formula & symmetry & case & theory & result \\
\hline
orthorhombic ordered Si$_{0.5}$Ge$_{0.375}$Sn$_{0.125}$ & No. 25 & +4.5% biaxial strain in the (010) plane & SevenNet-l3i5 (machine-learned potential) & volume 24.6 Å3/atom \\
tetragonal Ba$_{2}$AlO$_{4}$ & No. 139 & - & r2SCAN & volume 14.6 Å3/atom \\
tetragonal TiW$_{2}$Ge$_{2}$ & No. 127 & - & TM & N(E) within ~0.2 eV of E$_{F}$ 0.671 states/eV per atom \\
orthorhombic CaMg$_{2}$CdTe$_{3}$Se & No. 42 & - & PET-OMat-S (machine-learned potential) & energy relative to the ordered Immm structure 18.24 meV atom⁻¹ \\
tetragonal MgBr$_{2}$ & No. 122 & - & PBEsol & CBM effective mass 0.36 m0 \\
tetragonal Hg$_{2}$SiS$_{4}$ & No. 121 & - & PBEsol & volume 24.1 Å3/atom \\
Li2YScTe4 & P2/m & - & HSE06 & calculated E$_{g}$ 1.44 eV \\
rhombohedral AgI$_{3}$ & No. 166 & - & r2SCAN & elastic modulus C$_{11}$ 23.90 GPa; elastic modulus C$_{12}$ 13.34 GPa; elastic modulus C$_{13}$ 20.21 GPa; elastic modulus C$_{33}$ 92.99 GPa; elastic modulus C$_{44}$ -3.08 GPa \\